Calculated properties

| Crystal | Space group | System | observed | Functional | Result |
|---|---|---|---|---|---|
| Y12Fe3In2 | I4/mmm | - | - | r2SCAN meta-GGA | mean Bader charge (Y) 1.08 e; mean Bader charge (Fe) -2.33 e; mean Bader charge (In) -2.45 e |
| Y2RuIrAl | Imm2 | - | - | r2SCAN meta-GGA | plasma frequency 3.77 eV; rms Fermi velocity 4.83 ×10⁵ m/s; resistivity times mean free path 17.4 ×10⁻¹⁶ Ω m²; lowest plasma frequency 2.93 eV; highest plasma frequency 4.95 eV; resistivity times mean free path along best axis 10.8 ×10⁻¹⁶ Ω m² |
| HfZrNi4Al2 | P-6m2 | - | - | r2SCAN meta-GGA | quadrupole coupling size (Zr) 29.1 MHz; highest NQR line (Zr) 8.72 MHz; field gradient Vzz (Al) 3.91 ×10²¹ V/m²; field gradient's asymmetry (Al) 0.00; quadrupole coupling size (Al) 13.9 MHz; highest NQR line (Al) 4.16 MHz |
| monoclinic Cu1 Mo1 O4 | P2_1/c, No. 14 | - | - | r2SCAN meta-GGA | theoretical band gap 1.53 eV |
| PbY3O6 | R-3 | - | - | r2SCAN meta-GGA | field gradient Vzz (Y) 6.87 ×10²¹ V/m²; field gradient's asymmetry (Y) 0.36 |
| AgF2 | Cmce | - | AgF2 (orthorhombic, Pbca): density 5.942 g/cm³ | r2SCAN+rVV10 | shear modulus 23.3 GPa; Young's modulus 62.3 GPa; Poisson ratio 0.34; density 5.95 g/cm³; hydrostatic bulk modulus 60.0 GPa; universal anisotropy index 2.3 |
| tetragonal La2 Mg1 Y1 | I4/mmm, No. 139 | - | - | r2SCAN meta-GGA | resistivity times mean free path along worst axis 40.4 ×10⁻¹⁶ Ω m² |
| monoclinic Br12 Os1 Se2 | C2/m, No. 12 | - | - | r2SCAN+rVV10 | bulk modulus 12 GPa |
| hexagonal P1 Sb2 Zr6 | P-62m, No. 189 | recoil-free γ-ray resonance absorption by antimony-121 | - | r2SCAN meta-GGA | isomer shift against InSb (Sb) 2.26 mm/s; quadrupole coupling (Sb) -0.69 mm/s; field gradient Vzz (Sb) 1.58 ×10²¹ V/m²; field gradient's asymmetry (Sb) 0.00 |
| La2TeS2 | P-3m1 | - | - | r2SCAN+rVV10 shifted to the HSE06 gap | refractive index at long wavelengths 2.55; electronic permittivity 6.52; refractive index at 589 nm 2.74; birefringence at long wavelengths 0.026; birefringence at 589 nm 0.034; Abbe number 11 |
| tetragonal Cu1 In4 Pt1 | P4/mmm, No. 123 | - | - | r2SCAN meta-GGA | states at the Fermi level per eV per atom of its element (Pt 5d) 0.19; states at the Fermi level per eV per atom of its element (Cu 3d) 0.082; states at the Fermi level per eV per atom of its element (In 5s) 0.073; states at the Fermi level per eV per atom of its element (In 5p) 0.34 |
| monoclinic Cl6 Hg3 Pu1 Se2 | C2/m, No. 12 | - | - | r2SCAN+rVV10 | net magnetic moment 0.00 μB per atom |